Simulation summary

Crystal & Space group & Case & Functional & Remark & Result \\
\hline
LaF$_3$(0001) slab & - & ligand transfer F* + SiHCl3 → Cl* + SiHFCl2, which hands Cl to a top La atom (originally bonded to 9 F), 1.33 nm² cell & r²SCAN+rVV10 & this method missed its lab check on barriers; a higher saddle may lie on the way; a more strongly bound state lies off this path; other bonds change too & overall energy barrier, desorption included (largest energy rise from any state to any later state) 0.52 eV \\
clean Ru(0001) & - & band of the rock of CH3 bonded to Ru and Si (the 3rd highest in wavenumber of 3 such; 2 modes per cell) at the reacting site before the step SiMe3* → SiMe2* + Me* (earlier: SiMe3(NMe2) dissociates at its bond to NMe2), 1.0 nm² cell & PBEsol & not checked against measurements & infrared intensity I$_⊥$ (per cell, field perpendicular to the surface plane) 0.0 km/mol \\
a bilayer of MoSSe (S-Mo-Se from the bottom) on MoSSe (Se-Mo-S from the bottom) midway between AbA BcB and AbA CaC stacking & - & at +2% biaxial strain, sites lettered from the bottom, anions in capitals & LDA & not checked against measurements & stacking energy relative to AbA BcB 22.56 meV per unit cell; d$_{int}$ (distance between the layers' facing atomic planes) 2.951 Å \\
Pd4/Ir(111) & - & lowest form found, unreacted with the surface & r²SCAN+rVV10 & this method missed its lab check & island binding energy per atom with respect to well-separated adatoms (> 0 if bound) 0.23 eV; detachment energy of one atom to an isolated adatom 0.36 eV; energy released per atom on forming the adsorbed cluster from free gas-phase atoms (positive if exothermic) 4.24 eV; E_2 + E_2 − E$_N$ (adsorbed clusters, N the total number of atoms) 0.54 eV \\
monoclinic zirconia & - & defect pair of a substitutional La impurity at the Zr site and a substitutional Y impurity at the Zr site (La$_{\mathrm{Zr}}$–Y$_{\mathrm{Zr}}$), in its lowest form at each charge & DD-r²SCAN & the pair may not be bound; its two charges lie on unlike sites or axes; not checked against measurements & (0/-2) charge transition level above the VBM 1.41 eV; shift per unit pressure of the (0/-2) defect level measured from the valence band edge, E$_T$ − E$_V$ 11 meV/GPa; d(E$_C$ − E$_T$)/dp, 0/-2 level -9 meV/GPa \\
hydroxylated monoclinic HfO2(-111), with 2.3 terminal OH and 2.3 bridging OH per nm² & - & band of the O-H stretch of hydrogen-bonded OH bonded to two Hf (one mode per cell) at the reacting site before the step O-H* + Ru(EtCp)(dmpd) → O-Ru(EtCp)* + Hdmpd (dmpd = 2,4-dimethylpentadienyl), 1.3 nm² cell & rev-vdW-DF2 & not checked against measurements & infrared intensity I$_⊥$ (per cell, field perpendicular to the surface plane) 38 km/mol \\
Ga$_2$O$_3$ in the amorphous phase & - & O vacancy (charge +1; the missing O was bonded to 3 Ga; nearest metals Ga at 1.8 Å, Ga at 2.1 Å, Ga at 3.0 Å, Ga at 3.2 Å and Ga at 3.3 Å) & HSE06 & not checked against measurements; a learned potential made the glass & excess energy over the mean of the next higher and next lower charge states (positive means never the ground state) 1.40 eV \\
alpha-aluminum oxide & R$\bar{3}$c & aluminum-site bismuth, charge +1, spin 1/2, about C3 symmetry, nucleus: O with 3 Al at 1.84 to 1.98 Å and 1 Bi at 2.08 Å, 2.08 Å from the atom with the most spin, mean of 3 alike & PBEsol on HSE06 geometries & - & isotropic ¹⁷O hyperfine constant A$_{iso}$ -54.9 MHz; ¹⁷O dipolar hyperfine coupling T (A∥ = a$_{iso}$ + 2T) -28.8 MHz; N↑ − N↓ in the atom's Voronoi cell 0.165 electrons \\
alpha-quartz SiO2 & P3221 & Ge on Si's site next to Zr on Si's site, charge -1, spin 1/2, about C1 symmetry, nucleus: O with 1 Si at 1.59 Å and 1 Ge at 1.81 Å, 1.81 Å from the atom with the most spin & HSE06 & a lower, rearranged state exists & spin-up minus spin-down p occupation in the atom's PAW sphere 0.032 electrons \\
carbon & Fd-3m & defect pair of a substitutional Be dopant and a vacancy (Be$_{\mathrm{C}}$–V$_{\mathrm{C}}$), charge -1, spin 1/2, about Cs symmetry, nucleus: C with 3 C at 1.51 to 1.53 Å and 1 Be at 1.74 Å, 4.02 Å from the atom with the most spin & r²SCAN on HSE06 geometries & - & N↑ − N↓ in the atom's Voronoi cell 0.067 electrons \\
hafnium diboride & P6/mmm & interstitial Ta (Ta$_{\mathrm{i}}$) diffusion & RPBE on r²SCAN geometries & not checked against measurements; a lower path may be missing & migration energy in the (001) plane 1.68 eV; upper-bound activation energy for migration in three dimensions 2.47 eV; diffusion barrier between interstitial sites, excluding paths that rest on a host atom's site 2.47 eV \\
the gas-phase dissociative ionization e⁻ + ScPhCl2 → ScPhCl⁺ + Cl + 2 e⁻ & - & - & CCSD(T)//ωB97X-D3(BJ) & not checked against measurements & 0 K thermochemical threshold energy 11.48 eV \\